Simulation summary

HSE06 on r2SCAN geometries run on a-InGaZnO4 model prepared by cooling at 270 K/ps, Zn atom (neighbours O at 1.88, 1.94 and 2.11 Å; H at 1.67 Å; nearest metal In at 2.98 Å; 1.67 Å from the defect) at interstitial H (charge -1; as H on metal; nearest metals Zn at 1.7 Å, In at 1.8 Å, Ga at 3.0 Å, Zn at 3.0 Å and Ga at 3.5 Å) (remark: such values missed their lab check; a learned potential made the glass; usually not the lowest form at this charge) finished: quadrupole coupling C_Q of ⁶⁷Zn = 25.3 MHz, field-gradient asymmetry η = 0.80